formula; space group; functional; frequency of the highest phonon mode [cm-1]; average phonon wavenumber [cm-1]; θD (from mean phonon frequency) [K]; largest gap in the vibrational density of states (VDOS) [cm-1]; zero-point vibrational energy [meV/atom]; specific heat cv at 298 K [kJ/(kg K)]
Y3SbO7; Cmcm; r2SCAN; 798; 345; 663; 11; 64.2; 0.426